crystal; symmetry; system; functional; remark; work function [eV]
TaNb₂W₂Mo; Cmmm, orthorhombic; (100) surface plane, film thickness 9.6 Å; HSE06; -; 3.8
Ti₅In₄; I4/mmm, tetragonal; (110) surface plane, film thickness 21.4 Å; HSE06; -; 4.6
BaIr₂; P4₃32, cubic; (001) surface plane, film thickness 6.7 Å; TASK; -; 2.7
YMnAu4; -; (110) film, about 8 Å thick, with Cu for the outermost Au; HSE06; -; 3.7
Pt2Ni8Ga; C2/m; (110) surface, 6.9 Å film; HISS; doubtful; 4.4
CdCoOS; P4/nmm, tetragonal; (100) surface plane, film thickness 11.2 Å; HISS; doubtful: this k-mesh is coarse for a metal; 4.4
V₈Co; I4/mmm, tetragonal; (110) surface plane, film thickness 18.5 Å; GAM; -; 4.6
YbHg₂; -; (11-20)-oriented slab, approximately 10 Å thick, with Au on the outermost Hg sites; TASK; -; 3.1
HfNi₂Cu; I4/mmm, tetragonal; (100) surface plane, film thickness 7.5 Å; HSE06; -; 4.0
Sc₅S₆; C2/m, monoclinic; (010) surface plane, film thickness 10.9 Å; vdW-DF3-opt2; -; 3.7
NbPd₄; I4/m, tetragonal; (100) surface plane, film thickness 12.5 Å; LDA; -; 4.8
Pt₄CuGa; C2/m, monoclinic; (100) surface plane, film thickness 5.5 Å; r2SCAN+SOC; -; 5.6
ScNi2Zn; P4/mmm; (110) surface, 11.0 Å film; LDA; -; 4.4
Zr₆CuAs₂; -; (10-10)-oriented slab, thickness: approx. 13 Å, indexing: ordered cell, substitution: Hf for outermost Zr; r2SCAN; -; 3.8
Ba₅CaMg₄; P4/mmm, tetragonal; (101) surface plane, film thickness 12.7 Å; HSE06; -; 2.7
HfGe; -; (001)-oriented slab, roughly 10 angstroms thick; LDA; -; 3.9
Nb₈Ir; I4/mmm, tetragonal; (110) surface plane, film thickness 6.8 Å; HSE06; -; 4.6
Mn₄GaAl; Cmmm, orthorhombic; (100) surface plane, film thickness 7.8 Å; HISS; doubtful; 4.5
NbW3Mo6; P21/m; (010) surface, 8.9 Å film; HSE06; -; 4.7
La₄GeSb; P2₁/m, monoclinic; (100) surface plane, film thickness 12.2 Å; r2SCAN+SOC; -; 2.4
ScZr2Co; -; (100) film, about 9 Å thick (on the ordered crystal's own axes); LDA; -; 3.8
Ba₂Sr₃Ca₄; C2/m, monoclinic; (100) surface plane, film thickness 8.3 Å; PBEsol; -; 2.6
D023 MgAg₃; I4/mmm, tetragonal; (100) surface plane, film thickness 10.2 Å; r2SCAN+rVV10; -; 4.1
MnPt₃Sb₈; R-3, rhombohedral; (0001) surface plane, film thickness 11.1 Å; HSE06; not the ground state; 4.6